Computed values

[r2SCAN meta-GGA] RuAgP (P4/nmm, no. 129): imaginary part of the interband dielectric function at 3 eV = 12, imaginary part of the interband dielectric function at 5 eV = 11
[r2SCAN meta-GGA] Ti2Ni2PtCuAl2 (P-4m2): imaginary part of the interband dielectric function at 3 eV = 18, imaginary part of the interband dielectric function at 5 eV = 9.0
[r2SCAN meta-GGA] LaAu5Ga3 (Cmcm): imaginary part of the interband dielectric function at 0.5 eV = 71, imaginary part of the interband dielectric function at 0.75 eV = 58, imaginary part of the interband dielectric function at 1 eV = 54, imaginary part of the interband dielectric function at 1.25 eV = 42, imaginary part of the interband dielectric function at 1.5 eV = 32, imaginary part of the interband dielectric function at 2 eV = 18
[r2SCAN meta-GGA] Hf4AlSi (I422, no. 97): imaginary part of the interband dielectric function at 3 eV = 16, imaginary part of the interband dielectric function at 5 eV = 7.2
[r2SCAN meta-GGA] SrY2Al9 (R-3m, no. 166): imaginary part of the interband dielectric function at 0.5 eV = 122, imaginary part of the interband dielectric function at 0.75 eV = 76, imaginary part of the interband dielectric function at 1 eV = 53, imaginary part of the interband dielectric function at 1.25 eV = 46, imaginary part of the interband dielectric function at 1.5 eV = 40, imaginary part of the interband dielectric function at 2 eV = 25
[r2SCAN meta-GGA] SrZnSi (C2/m): imaginary part of the interband dielectric function at 0.5 eV = 13, imaginary part of the interband dielectric function at 0.75 eV = 9.3, imaginary part of the interband dielectric function at 1 eV = 12, imaginary part of the interband dielectric function at 1.25 eV = 19, imaginary part of the interband dielectric function at 1.5 eV = 20, imaginary part of the interband dielectric function at 2 eV = 21
[r2SCAN meta-GGA] Sc3Au4Ga4 (Immm, no. 71): imaginary part of the interband dielectric function at 0.5 eV = 45, imaginary part of the interband dielectric function at 0.75 eV = 32, imaginary part of the interband dielectric function at 1 eV = 34, imaginary part of the interband dielectric function at 1.25 eV = 32, imaginary part of the interband dielectric function at 1.5 eV = 22, imaginary part of the interband dielectric function at 2 eV = 14
[r2SCAN meta-GGA] BaMg5In7 (Imm2, no. 44): imaginary part of the interband dielectric function at 0.5 eV = 148, imaginary part of the interband dielectric function at 0.75 eV = 92, imaginary part of the interband dielectric function at 1 eV = 62, imaginary part of the interband dielectric function at 1.25 eV = 39, imaginary part of the interband dielectric function at 1.5 eV = 32, imaginary part of the interband dielectric function at 2 eV = 27
[r2SCAN meta-GGA] Ca2PtIn3 (P63/mmc): imaginary part of the interband dielectric function at 0.5 eV = 18, imaginary part of the interband dielectric function at 0.75 eV = 28, imaginary part of the interband dielectric function at 1 eV = 32, imaginary part of the interband dielectric function at 1.25 eV = 34, imaginary part of the interband dielectric function at 1.5 eV = 33, imaginary part of the interband dielectric function at 2 eV = 19
[r2SCAN+rVV10] PaHCl (R-3m): imaginary part of the interband dielectric function at 0.5 eV = 33, imaginary part of the interband dielectric function at 0.75 eV = 14, imaginary part of the interband dielectric function at 1 eV = 16, imaginary part of the interband dielectric function at 1.25 eV = 22, imaginary part of the interband dielectric function at 1.5 eV = 19, imaginary part of the interband dielectric function at 2 eV = 9.7
[r2SCAN meta-GGA] Sc4RuCu2In (R-3m, no. 166): imaginary part of the interband dielectric function at 0.5 eV = 85, imaginary part of the interband dielectric function at 0.75 eV = 50, imaginary part of the interband dielectric function at 1 eV = 23, imaginary part of the interband dielectric function at 1.25 eV = 13, imaginary part of the interband dielectric function at 1.5 eV = 11, imaginary part of the interband dielectric function at 2 eV = 14
[r2SCAN+rVV10] La2AgBi4 (P-4m2, no. 115): imaginary part of the interband dielectric function at 0.5 eV = 52, imaginary part of the interband dielectric function at 0.75 eV = 32, imaginary part of the interband dielectric function at 1 eV = 21, imaginary part of the interband dielectric function at 1.25 eV = 14, imaginary part of the interband dielectric function at 1.5 eV = 10, imaginary part of the interband dielectric function at 2 eV = 11
[r2SCAN meta-GGA] Hf2TaGe6 (C222, no. 21): imaginary part of the interband dielectric function at 0.5 eV = 46, imaginary part of the interband dielectric function at 0.75 eV = 31, imaginary part of the interband dielectric function at 1 eV = 32, imaginary part of the interband dielectric function at 1.25 eV = 29, imaginary part of the interband dielectric function at 1.5 eV = 31, imaginary part of the interband dielectric function at 2 eV = 30
[r2SCAN meta-GGA] Y4IrGe3 (Pmm2, no. 25): imaginary part of the interband dielectric function at 0.5 eV = 62, imaginary part of the interband dielectric function at 0.75 eV = 46, imaginary part of the interband dielectric function at 1 eV = 28, imaginary part of the interband dielectric function at 1.25 eV = 23, imaginary part of the interband dielectric function at 1.5 eV = 20, imaginary part of the interband dielectric function at 2 eV = 15
[r2SCAN meta-GGA] Hf4NbZn3 (P4/mmm): imaginary part of the interband dielectric function at 0.5 eV = 48, imaginary part of the interband dielectric function at 0.75 eV = 36, imaginary part of the interband dielectric function at 1 eV = 28, imaginary part of the interband dielectric function at 1.25 eV = 30, imaginary part of the interband dielectric function at 1.5 eV = 22, imaginary part of the interband dielectric function at 2 eV = 22
[r2SCAN meta-GGA] YRuSb (Pnma, no. 62): imaginary part of the interband dielectric function at 0.5 eV = 26, imaginary part of the interband dielectric function at 0.75 eV = 29, imaginary part of the interband dielectric function at 1 eV = 29, imaginary part of the interband dielectric function at 1.25 eV = 25, imaginary part of the interband dielectric function at 1.5 eV = 19, imaginary part of the interband dielectric function at 2 eV = 15
[r2SCAN+rVV10] Bi3S4 (C2/m): imaginary part of the interband dielectric function at 0.5 eV = 8.2, imaginary part of the interband dielectric function at 0.75 eV = 11, imaginary part of the interband dielectric function at 1 eV = 9.7, imaginary part of the interband dielectric function at 1.25 eV = 6.3, imaginary part of the interband dielectric function at 1.5 eV = 4.9, imaginary part of the interband dielectric function at 2 eV = 7.5
[r2SCAN meta-GGA] Mg2Ag6Zn3 (C2/m, no. 12): imaginary part of the interband dielectric function at 3 eV = 7.8, imaginary part of the interband dielectric function at 5 eV = 2.7
[r2SCAN meta-GGA] Ti2PdAu (P4/mmm, no. 123): imaginary part of the interband dielectric function at 3 eV = 12, imaginary part of the interband dielectric function at 5 eV = 11
[r2SCAN meta-GGA] LaAuAl4Si2 (R-3m, no. 166): imaginary part of the interband dielectric function at 3 eV = 16, imaginary part of the interband dielectric function at 5 eV = 8.9
[r2SCAN meta-GGA] La2IrAl3 (P6_3/mmc, no. 194): imaginary part of the interband dielectric function at 0.5 eV = 24, imaginary part of the interband dielectric function at 0.75 eV = 32, imaginary part of the interband dielectric function at 1 eV = 25, imaginary part of the interband dielectric function at 1.25 eV = 24, imaginary part of the interband dielectric function at 1.5 eV = 23, imaginary part of the interband dielectric function at 2 eV = 31
[r2SCAN meta-GGA] YRu2Ge3 (Cmcm): imaginary part of the interband dielectric function at 0.5 eV = 52, imaginary part of the interband dielectric function at 0.75 eV = 31, imaginary part of the interband dielectric function at 1 eV = 19, imaginary part of the interband dielectric function at 1.25 eV = 20, imaginary part of the interband dielectric function at 1.5 eV = 20, imaginary part of the interband dielectric function at 2 eV = 15
[r2SCAN meta-GGA] Hf6ZnAs2 (P-62m): imaginary part of the interband dielectric function at 0.5 eV = 44, imaginary part of the interband dielectric function at 0.75 eV = 26, imaginary part of the interband dielectric function at 1 eV = 23, imaginary part of the interband dielectric function at 1.25 eV = 22, imaginary part of the interband dielectric function at 1.5 eV = 25, imaginary part of the interband dielectric function at 2 eV = 25
[r2SCAN meta-GGA] SrRuIrAs2 (I-4m2, no. 119): imaginary part of the interband dielectric function at 0.5 eV = 14, imaginary part of the interband dielectric function at 0.75 eV = 6.9, imaginary part of the interband dielectric function at 1 eV = 12, imaginary part of the interband dielectric function at 1.25 eV = 12, imaginary part of the interband dielectric function at 1.5 eV = 18, imaginary part of the interband dielectric function at 2 eV = 16
[r2SCAN meta-GGA] Sr2CuMnO3S (P4/nmm): imaginary part of the interband dielectric function at 3 eV = 1.2, imaginary part of the interband dielectric function at 5 eV = 4.3
[r2SCAN meta-GGA] Mg6Zn2Ga (Immm, no. 71): imaginary part of the interband dielectric function at 3 eV = 5.9, imaginary part of the interband dielectric function at 5 eV = 1.3
[r2SCAN meta-GGA] TiRhSi (P-62m, no. 189): imaginary part of the interband dielectric function at 3 eV = 21, imaginary part of the interband dielectric function at 5 eV = 8.7
[r2SCAN meta-GGA] Hf3TaSb (C2/m): imaginary part of the interband dielectric function at 3 eV = 16, imaginary part of the interband dielectric function at 5 eV = 13
[r2SCAN meta-GGA] HfVCo (Imma, no. 74): imaginary part of the interband dielectric function at 0.5 eV = 62, imaginary part of the interband dielectric function at 0.75 eV = 46, imaginary part of the interband dielectric function at 1 eV = 45, imaginary part of the interband dielectric function at 1.25 eV = 45, imaginary part of the interband dielectric function at 1.5 eV = 38, imaginary part of the interband dielectric function at 2 eV = 29
[r2SCAN+rVV10] BaPtAuSb2 (P2_1/m, no. 11): imaginary part of the interband dielectric function at 3 eV = 11, imaginary part of the interband dielectric function at 5 eV = 7.9
[r2SCAN+rVV10] La3MgBi5 (P6_3/mcm, no. 193): imaginary part of the interband dielectric function at 0.5 eV = 53, imaginary part of the interband dielectric function at 0.75 eV = 38, imaginary part of the interband dielectric function at 1 eV = 18, imaginary part of the interband dielectric function at 1.25 eV = 16, imaginary part of the interband dielectric function at 1.5 eV = 17, imaginary part of the interband dielectric function at 2 eV = 20
[r2SCAN meta-GGA] In5S7 (C2/m, no. 12): imaginary part of the interband dielectric function at 0.5 eV = 1.3, imaginary part of the interband dielectric function at 0.75 eV = 2.1, imaginary part of the interband dielectric function at 1 eV = 2.8, imaginary part of the interband dielectric function at 1.25 eV = 3.1, imaginary part of the interband dielectric function at 1.5 eV = 1.0, imaginary part of the interband dielectric function at 2 eV = 2.7